Computed values

Task: estimate the HSE06 result for Ta_i in monoclinic HfO2 (net magnetization 1 μB (q = +2), 0 μB (q = +1)) (remark: such values missed their lab check).
Answer: emission width at 0 K (electron capture at charge +2) 0.43 eV

Task: estimate the HSE06 result for a nearest-neighbor Pt_Si–H_i pair in Si (net magnetization 0 μB (q = +1), 1 μB (q = 0)) (remark: such values missed their lab check).
Answer: emission width at 0 K (electron capture at charge +1) 0.08 eV and emission width at 0 K (hole capture at charge 0) 0.05 eV

Task: estimate the r2SCAN result for Hg_Zr in monoclinic ZrO2 (P21/c, No. 14) (net magnetization 1 μB (q = -3), 0 μB (q = -4)) (remark: one charge is never the lowest (negative U); it has rearranged away from the named sites; the host also self-traps holes; such values missed their lab check).
Answer: emission width at 0 K (hole capture at charge -4) 0.44 eV

Task: estimate the HSE06 result for Pt_i in 4H-SiC (net magnetization 1 μB (q = +1), 0 μB (q = 0)) (remark: such values missed their lab check).
Answer: emission width at 0 K (electron capture at charge +1) 0.41 eV and emission width at 0 K (hole capture at charge 0) 0.31 eV